According to hybrid DFT (HSE06), Fe on Hf's site in HfSiO4 (I41/amd) (charge -1, spin 5/2, about D2d symmetry, nucleus: O with 1 Si at 1.61 Å, 1 Hf at 2.06 Å and 1 Fe at 2.32 Å, 2.32 Å from the atom with the most spin, mean of 4 alike) has an a_iso(¹⁷O) of -6.29 MHz, an anisotropic ¹⁷O hyperfine coupling constant b (A∥ = a + 2b) of -2.65 MHz, a ¹⁷O quadrupolar coupling constant CQ of -2.91 MHz, an EFG asymmetry (Vxx − Vyy)/Vzz of 0.78, a spin density integrated over the atom's Voronoi cell of 0.061 electrons and a l = 0 projected spin population in the atom's PAW sphere of 0.004 electrons. According to PBEsol on HSE06 geometries, the complex formed by a Sc atom occupying a Mg lattice site and a Ti atom occupying a Mg lattice site in magnesium oxide (charge 0, spin 3/2, about C2v symmetry, nucleus: O with 4 Mg at 2.01 to 2.14 Å, 1 Sc at 2.12 Å and 1 Ti at 2.17 Å, 2.17 Å from the atom with the most spin, mean of 2 alike) has an a_iso(¹⁷O) of 2.18 MHz, an anisotropic ¹⁷O hyperfine coupling constant b (A∥ = a + 2b) of 1.50 MHz, a ¹⁷O quadrupolar coupling constant CQ of 0.60 MHz and a spin density integrated over the atom's Voronoi cell of 0.088 electrons. At the DD-PBE0 on HSE06 geometries level, the complex formed by a La atom occupying an Al lattice site and the O self-interstitial in α-alumina (R-3c) (charge +1, spin 1/2, about C1 symmetry, nucleus: O with 4 Al at 1.82 to 1.99 Å, 2.96 Å from the atom with the most spin) shows an a_iso(¹⁷O) of -2.51 MHz, an anisotropic ¹⁷O hyperfine coupling constant b (A∥ = a + 2b) of -1.78 MHz, a ¹⁷O quadrupolar coupling constant CQ of 2.69 MHz and a spin density integrated over the atom's Voronoi cell of 0.007 electrons. At the r2SCAN on HSE06 geometries level, Cu on Zn's site next to N on O's site in wurtzite ZnO (P63mc) (charge +3, spin 1/2, about Cs symmetry, nucleus: O with 1 N at 1.25 Å, 1.25 Å from the atom with the most spin) (remark: may be spin-contaminated; in a test radical the isotropic part was over 25% off the all-electron value) shows an a_iso(¹⁷O) of -49.9 MHz and an anisotropic ¹⁷O hyperfine coupling constant b (A∥ = a + 2b) of 31.8 MHz. According to hybrid DFT (HSE06), the complex formed by a Ge atom occupying an Y lattice site and a N atom occupying an O lattice site in C-type yttrium oxide (charge +1, spin 1/2, on the Y site with 6 O at a mean 2.28 Å, about C1 symmetry, nucleus: O with 4 Y at 2.25 to 2.32 Å, 3.12 Å from the atom with the most spin) has an a_iso(¹⁷O) of -1.74 MHz, an anisotropic ¹⁷O hyperfine coupling constant b (A∥ = a + 2b) of -1.70 MHz, a ¹⁷O quadrupolar coupling constant CQ of -0.92 MHz, an EFG asymmetry (Vxx − Vyy)/Vzz of 0.61, a spin density integrated over the atom's Voronoi cell of 0.009 electrons and a site-projected net spin of p character (PAW sphere) of 0.007 electrons. According to hybrid DFT (HSE06), a Rh atom occupying a Hf lattice site in monoclinic hafnium oxide (charge +1, spin 1, about C1 symmetry, nucleus: O with 1 Rh at 1.90 Å and 2 Hf at 2.09 to 2.17 Å, 1.9 Å from the atom with the most spin) has an a_iso(¹⁷O) of -6.76 MHz, an anisotropic ¹⁷O hyperfine coupling constant b (A∥ = a + 2b) of -11.5 MHz, a ¹⁷O quadrupolar coupling constant CQ of -6.54 MHz, an EFG asymmetry (Vxx − Vyy)/Vzz of 0.31, a spin density integrated over the atom's Voronoi cell of 0.122 electrons and a l = 0 projected spin population in the atom's PAW sphere of 0.002 electrons. According to r2SCAN on HSE06 geometries, a Mn atom occupying a Zr lattice site in baddeleyite (zirconia) (charge 0, spin 3/2, about C1 symmetry, nucleus: O with 1 Mn at 2.03 Å and 3 Zr at 2.18 to 2.29 Å, 2.03 Å from the atom with the most spin) (remark: in a test radical the isotropic part was over 25% off the all-electron value) has an a_iso(¹⁷O) of 0.11 MHz and an anisotropic ¹⁷O hyperfine coupling constant b (A∥ = a + 2b) of 1.66 MHz. According to PBEsol on HSE06 geometries, the complex formed by an Al atom occupying a Hf lattice site and a W atom occupying a Hf lattice site in ordered Hf0.5Zr0.5O2 (Pc) (polar orthorhombic phase, Hf and Zr in alternate (001) planes, charge -1, spin 1, about C1 symmetry, nucleus: O with 1 W at 1.98 Å and 2 Zr at 2.03 to 2.12 Å, 1.98 Å from the atom with the most spin) has an a_iso(¹⁷O) of 2.07 MHz, an anisotropic ¹⁷O hyperfine coupling constant b (A∥ = a + 2b) of -2.46 MHz, a ¹⁷O quadrupolar coupling constant CQ of -2.26 MHz and a spin density integrated over the atom's Voronoi cell of 0.073 electrons. At the DD-PBE0 on HSE06 geometries level, Mn on Sn's site in rutile SnO2 (P42/mnm) (charge 0, spin 3/2, about D2h symmetry, nucleus: O with 3 Sn at 2.06 to 2.08 Å, 4.62 Å from the atom with the most spin, mean of 2 alike) shows an a_iso(¹⁷O) of 0.28 MHz, an anisotropic ¹⁷O hyperfine coupling constant b (A∥ = a + 2b) of 0.26 MHz, a ¹⁷O quadrupolar coupling constant CQ of 6.82 MHz and a spin density integrated over the atom's Voronoi cell of -0.005 electrons. According to hybrid DFT (HSE06), Mg on Si's site next to interstitial Na in alpha-quartz SiO2 (P3221) (charge 0, spin 1/2, about C1 symmetry, nucleus: O with 2 Si at 1.62 Å, 2.6 Å from the atom with the most spin) has an a_iso(¹⁷O) of -8.83 MHz, an anisotropic ¹⁷O hyperfine coupling constant b (A∥ = a + 2b) of -5.86 MHz, a ¹⁷O quadrupolar coupling constant CQ of -5.27 MHz, an EFG asymmetry (Vxx − Vyy)/Vzz of 0.08, a spin density integrated over the atom's Voronoi cell of 0.031 electrons and a l = 0 projected spin population in the atom's PAW sphere of 0.001 electrons. At the r2SCAN on HSE06 geometries level, Cu on Ge's site in rutile GeO2 (P42/mnm) (charge 0, spin 3/2, about Cs symmetry, nucleus: O with 2 Ge at 1.84 to 1.86 Å and 1 Cu at 1.90 Å, 1.9 Å from the atom with the most spin) (remark: in a test radical the isotropic part was over 25% off the all-electron value) shows an a_iso(¹⁷O) of -23.3 MHz and an anisotropic ¹⁷O hyperfine coupling constant b (A∥ = a + 2b) of -7.85 MHz. According to hybrid DFT (HSE06), Mg on Ga's site next to Zn on Ga's site in β-Ga2O3 (C2/m) (charge -1, spin 1/2, on the Ga site with 4 O at a mean 1.84 Å and the Ga site with 6 O at a mean 2.00 Å, about C1 symmetry, nucleus: O with 3 Ga at 1.86 to 1.99 Å, 2.53 Å from the atom with the most spin) has an a_iso(¹⁷O) of -30.2 MHz, an anisotropic ¹⁷O hyperfine coupling constant b (A∥ = a + 2b) of -21.5 MHz, a ¹⁷O quadrupolar coupling constant CQ of 3.58 MHz, an EFG asymmetry (Vxx − Vyy)/Vzz of 0.03, a spin density integrated over the atom's Voronoi cell of 0.122 electrons and a l = 0 projected spin population in the atom's PAW sphere of 0.005 electrons. At the PBEsol on HSE06 geometries level, the complex formed by an Al atom occupying a Ti lattice site and a Mg atom occupying a Ti lattice site in rutile titanium dioxide (P42/mnm) (charge 0, spin 1/2, about C1 symmetry, nucleus: O with 3 Ti at 1.92 to 2.03 Å, 2.98 Å from the atom with the most spin) (remark: a lower, rearranged state exists) shows an a_iso(¹⁷O) of -3.96 MHz, an anisotropic ¹⁷O hyperfine coupling constant b (A∥ = a + 2b) of -8.22 MHz, a ¹⁷O quadrupolar coupling constant CQ of 1.28 MHz and a spin density integrated over the atom's Voronoi cell of 0.051 electrons.